[r²SCAN] Cs4MnO7Sn2 (P-1): largest on-site spin moment = 4.470 Bohr magnetons
[rev-vdW-DF2] ordered PbS0.5Se0.25Te0.25 (Pm), (100) in-plane biaxial strain of +2.25%: strain energy Es = 5.057 meV per atom, average of the two in-plane principal stresses (tension taken as positive) = 1.189 GPa